First-principles data

Nb4ZnSnC2 (P-6m2) / DFT-r2SCAN / formation energy from the elements: -0.47 eV/atom
MgHf2Ir3 (P4/mmm) / r2SCAN+rVV10 / formation energy from the elements: -0.86 eV/atom
ScTiAl6 (P4/mmm), Cd_Al (next to 8 Al, 2 Sc and 2 Ti), 1 out of 24 / DFT-PBEsol / substitution energy E_sub: 0.36 eV
Ga3Al3P4As2 (P3m1), neutral As_Al (site 1 of 3), vs. pure elements, 48 atoms/cell / DFT-PBEsol / ΔE_f: 2.34 eV
V2WB6 (P6/mmm) / TM (remark: doubtful: it includes the strain energy of another functional's geometry) / formation energy from the elements: -0.61 eV/atom
ScMnRuSi2 (I-4m2) / DFT-HSE06 (remark: doubtful: it includes the strain energy of another functional's geometry) / formation energy from the elements: -0.72 eV/atom
ThAu2Si2 (I4/mmm), (1 0 0)-oriented surface, t_film = 6.5 Å / MS0 / vacuum work function: 4.41 eV
SnSi6C2Ge5 (P1), Sb substituting for Ge (site 1 of 5), 1 in 10 / r2SCAN-L (remark: doubtful: it includes the strain energy of another functional's geometry) / substitution energy E_sub: 1.04 eV
ScPdAg (Cmcm), neutral Ag vacancy, 36-atom cell / DFT-r2SCAN / mean radial displacement of the defect's first coordination shell (positive outward): -0.045 Å / greatest distance moved by any host atom: 0.174 Å
GaAlSTe2 (Cc) / PET-OMAD-S (machine-learned potential) / mean atomic volume: 28.0 Å³/atom
Ta3WMo2 (P4/mmm) / DFT-PBEsol / formation energy from the elements: -0.16 eV/atom
FeTaNbS6 (P1) / r2SCAN+D3(BJ) / arithmetic mean of the Voigt and Reuss shear moduli: 29.30 GPa / VRH Young's modulus: 74.07 GPa / formation energy referenced to the Cm phases of FeTa2S6 and FeNb2S6: -0.304 meV per atom / polycrystalline Poisson's ratio ν (Hill average): 0.264
AuCuNi3Sn2 (P1), neutral Sn_Au, supercell size: 35 atoms / DFT-HSE06 / DOS near E_F (about ±0.4 eV): 0.424 states/eV per atom
RbAuCdS2 (Pcca), (0 0 1)-oriented surface, t_film = 7.0 Å / vdW-DF3-opt1 (remark: doubtful: it includes the strain energy of another functional's geometry) / surface energy σ: 0.53 J m-2
Ta4AlC3 (P63/mmc), Ag substituting for Al, 16.7% Ag / DFT-r2SCAN / a: 3.123 Å / unit cell dimension c: 24.28 Å / average distance from the dopant site to its 12 nearest neighbors: 3.021 Å / volume change per atom: 0.327 %
Zr2N2Te (P-3m1), Hf_Zr, 1 out of 12 / DFT-r2SCAN / DOS near E_F (about ±0.4 eV): 0.105 states/eV per atom
germylrubidium (P21/m) / DFT-HSE06 / computed VBM–CBM gap: 3.24 eV
WVS2Se2 (Pm), neutral S interstitial, 24-atom cell / r2SCAN+D3(BJ) / DOS near E_F (about ±0.4 eV): 0.243 states/eV per atom / DOS spin polarization near E_F: -27.93 % / total magnetic moment per cell: 3.604 Bohr magnetons / maximum atom-resolved spin moment: 0.953 Bohr magnetons
gallium antimonide, thin (100)-oriented layer, thickness: approx. 14 Å / vdW-DF-C09 / vacuum work function: 4.36 eV
Nb2O2F3 (C2/c) / DFT-PBEsol / DOS near E_F (about ±0.4 eV): 0.398 states/eV per atom
CaSb (P-62m), neutral Ca vacancy (site 2 of 2), 36-atom cell / DFT-r2SCAN / mean radial displacement of the defect's first coordination shell (positive outward): 0.029 Å / greatest distance moved by any host atom: 0.093 Å
TaCo2NiSi5 (P3m1), (11-20)-oriented surface, t_film = 3.8 Å / DFT-r2SCAN (remark: doubtful) / DOS near E_F (about ±0.2 eV): 0.432 states/eV per atom
Sr2Pt6BSb (R-3m), Ga_B, 1 out of 4 / DFT-PBEsol (remark: doubtful) / substitution energy E_sub: 1.51 eV
Y2ScGa9 (P4/mmm) / DFT-r2SCAN / a: 4.198 Å / unit cell dimension c: 12.56 Å